SnCd2SiAs4 (I-4) was studied in r²SCAN+rVV10 shifted to the HSE06 gap, where its calculated excess of the optical onset over the energy gap equals 0.12 eV, its direct absorption edge (α = 10 μm⁻¹) equals 2.07 eV, its absorption coefficient at 589 nm from direct transitions equals 11 per μm and its η_max of an ideal 0.5 μm thick solar cell (direct transitions only) equals 26.7 %.

Within r²SCAN+rVV10 shifted to the HSE06 gap, C28H28Cu2I2N6S2 (P-1) is found to have a calculated excess of the optical onset over the energy gap of 0.06 eV, a direct absorption edge (α = 10 μm⁻¹) of 2.97 eV, an absorption coefficient at 589 nm from direct transitions of 0.00 per μm and a η_max of an ideal 0.5 μm thick solar cell (direct transitions only) of 7.7 %.

Within r²SCAN+rVV10 shifted to the HSE06 gap, iron indium selenide (I-4) is found to have a calculated excess of the optical onset over the energy gap of 0.06 eV, a direct absorption edge (α = 10 μm⁻¹) of 3.14 eV, an absorption coefficient at 589 nm from direct transitions of 0.00 per μm and a η_max of an ideal 0.5 μm thick solar cell (direct transitions only) of 18.3 %.

OsRuP4 (P2/m) was studied in r²SCAN shifted to the HSE06 gap, where its calculated excess of the optical onset over the energy gap equals 0.64 eV, its direct absorption edge (α = 10 μm⁻¹) equals 2.29 eV, its absorption coefficient at 589 nm from direct transitions equals 7.3 per μm and its η_max of an ideal 0.5 μm thick solar cell (direct transitions only) equals 15.1 %.